[harmonic transition-state theory on rev-vdW-DF2] SiH2I2* → SiH2I* + I* on Ru/Si-terminated RuSi(110) (CsCl-type) with 14.4 Si per nm² already adsorbed, simulation cell of 0.97 nm² in the surface plane (remark: this method missed its lab check on clean surfaces' barriers; the surface itself rearranges): log10 of the reverse rate constant in s⁻¹ at 300 °C, per site at unit coverages = 1.1
[harmonic transition-state theory on optB88-vdW//rev-vdW-DF2] reaction SiHCl3* → SiHCl2* + Cl* on Si-terminated MnP-type RhSi(011) (axes b < a < c) precovered with 12.6 Si per nm², simulation cell of 1.58 nm² in the surface plane (remark: the same calculation in rev-vdW-DF2 missed its lab check on clean surfaces' barriers; the surface itself rearranges; the search may have missed a lower arrangement of the layer; the saddle is mainly another motion than the bond's breaking): log10 of the reverse rate constant in s⁻¹ at 300 °C, per site at unit coverages = 0.9
[harmonic transition-state theory on RPBE//rev-vdW-DF2] the reaction cyclo[CH2CH2CH2CH2CH2]* → cyclo[CH2CH2CH2CH2CH]* + H* on Mo/Si-terminated tetragonal MoSi2(110): log10 of the reverse rate constant in s⁻¹ at 300 °C, per site at unit coverages = 7.5, log10 of the probability of reaction per surface impingement from the gas at 300 °C = -16.0
[harmonic transition-state theory on optB88-vdW//rev-vdW-DF2] Rh(cyclo[C(CHCH3)CHCHCHCH])(chd)* → Rh(chd)* + cyclo[C(CHCH3)CHCHCHCH]* on Rh(100), chd: 1,3-cyclohexadiene (remark: the same calculation in rev-vdW-DF2 missed its lab check on barriers; the barrier may be far too high, as the path may not begin at the reactant's lowest pose; the path may not begin at the reactant's pose; DFT didn't follow the whole path): log10 of the reverse rate constant in s⁻¹ at 300 °C, per site at unit coverages = 7.4
[harmonic transition-state theory on rev-vdW-DF2] the reaction Al(Me-amd)(C2H5)2* → Al(C2H5)2* + Me-amd* on Al-terminated NiAl(100), Me-amd: N,N'-dimethylacetamidinate (remark: this method missed its lab check on barriers): log10 of the reverse rate constant in s⁻¹ at 300 °C, per site at unit coverages = 5.8, log10 of the probability of reaction per surface impingement from the gas at 300 °C = 0.0
[harmonic transition-state theory on r²SCAN+rVV10//rev-vdW-DF2] CHCCCHCHO + O → CHCCCHCO + OH reaction with all species adsorbed on Ir(100) (remark: the same calculation in rev-vdW-DF2 missed its lab check on barriers; a lower minimum than the products' lies just after the saddle): log10 of the reverse rate constant in s⁻¹ at 300 °C, per site at unit coverages = 0.2
[harmonic transition-state theory on r²SCAN+rVV10//rev-vdW-DF2] reaction SiH4* + Cl* → SiH3* + HCl* on Si-terminated IrSi(011) (axes b < a < c) precovered with 8.9 Cl per nm², simulation cell of 1.57 nm² in the surface plane (remark: the same calculation in rev-vdW-DF2 missed its lab check on clean surfaces' barriers; DFT didn't follow the whole path; may be too fast, as any rise to the separated fragments isn't counted): log10 of the reverse rate constant in s⁻¹ at 300 °C, per site at unit coverages = -2.4
[harmonic transition-state theory on r²SCAN+rVV10//rev-vdW-DF2] the reaction Si3H8* → SiH3SiH2* + SiH3* on Co/Si-terminated CoSi(100) precovered with 1.3 iPr-amd per nm², 1.56 nm² cell, iPr-amd: N,N'-diisopropylacetamidinate (remark: the same calculation in rev-vdW-DF2 missed its lab check on clean surfaces' barriers; the slab's lower magnetic state isn't used): log10 of the reverse rate constant in s⁻¹ at 300 °C, per site at unit coverages = 0.7, log₁₀ of the reaction probability per gas-surface collision at 300 °C, without blocking by the layer = 0.0
[harmonic transition-state theory on RPBE//rev-vdW-DF2] the reaction Mo(CH2CHCH2)Cp(CO)2* + H* → MoCp(CO)2* + CH3CHCH2* on Mo(321) (remark: the saddle is only one stage's, and another may be higher; the barrier may be far too high, as the path may not begin at the reactant's lowest pose; DFT didn't follow the whole path): log10 of the reverse rate constant in s⁻¹ at 300 °C, per site at unit coverages = -2.1
[harmonic transition-state theory on optB88-vdW//rev-vdW-DF2] reaction AlH(CH3)2* → AlH(CH3)* + CH3* on the Al/Sc termination of Al3Sc(111) precovered by I at 5.2 per nm², simulation cell of 1.16 nm² in the surface plane (remark: the same calculation in rev-vdW-DF2 missed its lab check on clean surfaces' barriers; only an estimate, as no saddle converged): log10 of the reverse rate constant in s⁻¹ at 300 °C, per site at unit coverages = 4.2, log₁₀ of the reaction probability per gas-surface collision at 300 °C, without blocking by the layer = -4.0
[harmonic transition-state theory on rev-vdW-DF2] reaction Co(CH3CH(CH2)CH3)(tmeda)Cl* + H* → Co(tmeda)Cl* + CH3CH(CH3)CH3* on Al/Co-terminated CoAl(110), tmeda: tetramethylethylenediamine (remark: this method missed its lab check on barriers; the program warned about an electronic state; the barrier may be far too high, as the path may not begin at the reactant's lowest pose; the path may not begin at the reactant's pose): log10 of the reverse rate constant in s⁻¹ at 300 °C, per site at unit coverages = 1.0
[harmonic transition-state theory on RPBE//rev-vdW-DF2] reaction Ni(CH2CHCH2)(Cp)* → Ni(cyclo[CCHCHCHCH])(CH2CHCH2)* + H* on Ni/Si-terminated NiSi(010) (axes b < a < c) (remark: an adsorbate's ring lies on the surface, and has nearly left its metal; the barrier may be far too high, as the path may not begin at the reactant's lowest pose): log10 of the reverse rate constant in s⁻¹ at 300 °C, per site at unit coverages = -0.1
[harmonic transition-state theory on optB88-vdW//rev-vdW-DF2] SiH2I2* → SiHI2* + H* over Si-terminated NbSi2(10-12) in the presence of 7.8 CH3O per nm², simulation cell of 1.53 nm² in the surface plane (remark: the same calculation in rev-vdW-DF2 missed its lab check on clean surfaces' barriers; the surface itself rearranges; includes a transfer of charge that depends on the cell, and is probably overstated; the barrier may be too high, as the path starts above the reactants' lowest state; the layer rearranges into a higher form than its reference, and a lower one may exist; the barrier may be too low, as DFT didn't follow the whole path): log10 of the reverse rate constant in s⁻¹ at 300 °C, per site at unit coverages = 3.5
[harmonic transition-state theory on RPBE//rev-vdW-DF2] surface reaction Si3H8_ad → SiH3SiHSiH3_ad + H_ad on Si-terminated NiSi2(111) in the presence of 15.6 coadsorbed Ni per nm², simulation cell of 1.15 nm² in the surface plane (remark: the surface itself rearranges; an adsorbate has partly split; an adsorbed state may be short-lived; the barrier may be far too high, as the path may not begin at the reactant's lowest pose): log10 of the reverse rate constant in s⁻¹ at 300 °C, per site at unit coverages = 13.1
[harmonic transition-state theory on rev-vdW-DF2] the reaction Ta((CH3)3CN)(N(CH3)2)3(NH2)* → Ta((CH3)3CN)(N(CH3)2)2(NH2)* + N(CH3)2* on N-terminated ε-TaN(10-11) (remark: this method missed its lab check on barriers): log10 of the reverse rate constant in s⁻¹ at 300 °C, per site at unit coverages = -10.7
[harmonic transition-state theory on r²SCAN+rVV10//rev-vdW-DF2] reaction SiH* → H* + Si* on Si-terminated Mo3Si(110) precovered with 14.8 Si per nm², simulation cell of 1.35 nm² in the surface plane (remark: the same calculation in rev-vdW-DF2 missed its lab check on clean surfaces' barriers; the surface itself rearranges; the layer has a lower arrangement that the search missed): log10 of the reverse rate constant in s⁻¹ at 300 °C, per site at unit coverages = 7.2
[harmonic transition-state theory on optB88-vdW//rev-vdW-DF2] decomposition of adsorbed SiI3N(C(CH3)(NCH3))(CH3) to adsorbed N,N'-dimethylacetamidinate and adsorbed SiI3 over the Co/Si-terminated (110) surface of CoSi2, Me-amd: N,N'-dimethylacetamidinate (remark: the same calculation in rev-vdW-DF2 missed its lab check on barriers; the saddle is mainly another motion than the bond's breaking; further bonds break past the saddle): log10 of the reverse rate constant in s⁻¹ at 300 °C, per site at unit coverages = -8.6, log10 of the probability of reaction per surface impingement from the gas at 300 °C = -1.4
[harmonic transition-state theory on r²SCAN+rVV10//rev-vdW-DF2] reaction ScBr3* + Si* → ScBr2* + SiBr* on Sc/Si-terminated ScSi(010) (axes c < a < b) (remark: the same calculation in rev-vdW-DF2 missed its lab check on barriers; an adsorbate has partly split): log10 of the reverse rate constant in s⁻¹ at 300 °C, per site at unit coverages = 10.6
[harmonic transition-state theory on optB88-vdW//rev-vdW-DF2] elementary reaction Al(CH3)3(ads) + ZrI4(ads) → Al(CH3)3I(ads) + ZrI3(ads) on the Al-terminated (110) surface of ZrAl3 (D0_23) (remark: the same calculation in rev-vdW-DF2 missed its lab check on barriers; an adsorbate has partly split; close to its periodic image, so may depend on the cell's size; the path's real top is probably higher; only an estimate, as no saddle converged): log10 of the reverse rate constant in s⁻¹ at 300 °C, per site at unit coverages = -0.3
[harmonic transition-state theory on RPBE//rev-vdW-DF2] reaction Ru(cyclo[CH2CHCHCHCHCH])(PhEt)* → Ru(PhEt)* + cyclo[CH2CHCHCHCHCH]* on Ru(10-11), PhEt: ethylbenzene (remark: the saddle is mainly another motion than the bond's breaking): log10 of the reverse rate constant in s⁻¹ at 300 °C, per site at unit coverages = 3.9
[harmonic transition-state theory on RPBE//rev-vdW-DF2] CH3C(CH)NH2* → CH2C(CH)NH2* + H*, Al/Cu-terminated θ-CuAl2(101) (remark: the surface itself rearranges): log10 of the reverse rate constant in s⁻¹ at 300 °C, per site at unit coverages = 4.9
[harmonic transition-state theory on r²SCAN+rVV10//rev-vdW-DF2] decomposition of chemisorbed or physisorbed Hf(NH3)Cl2 to surface-bound Hf(NH3)Cl and Cl on Hf/N-terminated HfN(100) (remark: the same calculation in rev-vdW-DF2 missed its lab check on barriers; a lower minimum than the products' lies just after the saddle): log10 of the reverse rate constant in s⁻¹ at 300 °C, per site at unit coverages = 9.5
[harmonic transition-state theory on RPBE//rev-vdW-DF2] dissociation of adsorbed SiH3N(CH3)2 into adsorbed N(CH3)2 and SiH3 on the Si-terminated (111) surface of C54 TiSi2 carrying 8.8 Si adatoms per nm², simulation cell of 1.36 nm² in the surface plane: log10 of the reverse rate constant in s⁻¹ at 300 °C, per site at unit coverages = 0.1, log10 of the probability of reaction per surface impingement from the gas at 300 °C = -13.5
[harmonic transition-state theory on optB88-vdW//rev-vdW-DF2] elementary step BH2N(C(CH3)(NCH3))(CH3)* → BH2* + Me-amd* on the (0001) surface of cobalt, Me-amd: N,N'-dimethylacetamidinate (remark: the same calculation in rev-vdW-DF2 missed its lab check on barriers): log10 of the reverse rate constant in s⁻¹ at 300 °C, per site at unit coverages = 11.0, log10 of the probability of reaction per surface impingement from the gas at 300 °C = 0.0